First-principles data

| formula | system | method | remark | log10 D0 (cm²/s), q = +1, 100–400 °C |
|---|---|---|---|---|
| interstitial H in amorphous In-Zn oxide (In:Zn = 5:1) | 174-atom sample no. 5 | HSE06 (relaxed in HSE06) + transition-state theory with r2SCAN prefactors | a learned potential made the glass; the activation energy is too high, to judge by measurements | -0.5 |